Formula & Symmetry & Theory & Worst-axis resistivity scaling figure of merit ρ$_0$ × λ [×10⁻¹⁶ Ω m²] \\
\hline
IrYSbO & #129 & r2SCAN meta-GGA & 218 \\
BiIn$_5$Ca$_2$ & #55 & r2SCAN meta-GGA & 15.8 \\
IrHf$_6$N & #2 & r2SCAN meta-GGA & 40.8 \\
Ga$_3$WTi$_4$ & #139 & r2SCAN meta-GGA & 24.9 \\
Ga$_4$Rh$_2$LaSr & #38 & r2SCAN meta-GGA & 21.0 \\
Sc$_2$Ba$_2$Sb$_2$As & #139 & r²SCAN+rVV10 & 62.8 \\
Ni$_3$La$_2$ & #71 & r2SCAN meta-GGA & 34.1 \\
SnYb$_2$Ge$_2$ & #127 & r2SCAN meta-GGA & 24.4 \\